DFT results

Compound, Space group, System, Method, Remark, Result, measured
rhombohedral potassium tantalate, R-3, -, r2SCAN, -, static dielectric constant 9.8, "KTaO3 (Pm-3m): static permittivity 242 (298 K, at 200 kHz)"
GeSi7, P-43m, "+2.4% uniaxial strain along [111], other dimensions held", mTASK, -, computed band gap 1.02 eV, -
pyrite-type SnN2, -, -, r²SCAN-L, -, volume 11.1 Å³/atom, -
rhombohedral Ga3Al2P4Sb, R3m, -, HSE06, -, computed band gap 0.65 eV, -
tetragonal MgSnBi2, I-42d, on the lattice of MgSnSb2, PBEsol, -, computed band gap 0.00 eV, -
tetragonal BiAlO3, P4mm, at 20 GPa, PBEsol, -, computed smallest direct gap 2.174 eV, -
trigonal NaRhS2, P-3m1, +2% uniaxial strain along [11-20], r²SCAN+D3(BJ)-ATM, -, "energy relative to the unstrained cell 2.930 meV/atom; uniaxial stress, positive in tension 2.699 GPa", -
tetragonal MgTaRh2, I4/mmm, -, r2SCAN, -, volume 15.2 Å³/atom, -
WC-type tantalum carbide, -, +2.25% shear strain between [11-20] and [1-100], PBEsol, -, density of states within about 0.2 eV of the Fermi level 0.812 states/eV per atom; mean Fermi velocity 3.743 10⁵ m/s; energy relative to the unstrained cell 3.150 meV/atom; shear stress 3.936 GPa, -
HfZn3, P4/mmm, -, HSE06, -, formation energy -0.11 eV/atom, -
Ba4Zn, I4/mmm, -, MS-PBEl, doubtful: it includes the strain energy of another functional's geometry, formation energy -0.01 eV/atom, -
tetragonal Zr4C3N, P4/mmm, -, PET-MAD-S 1.6 (machine-learned potential), -, volume 12.9 Å³/atom, -
Hf2ZrS6, Cm, +1% uniaxial strain along [100], SOGGA, -, volume 21.5 Å³/atom, -
trigonal Tl2Al2SeTe3, P3m1, -, vdW-DF, -, volume 36.4 Å³/atom, -
tetragonal Pb4SSe2Te, P4mm, -, r2SCAN, -, hole mass (harmonic mean over directions) 0.390 m_e, -
trigonal MgScHf, P3m1, -, HSE12, -, elastic Debye temperature 321.3 K, -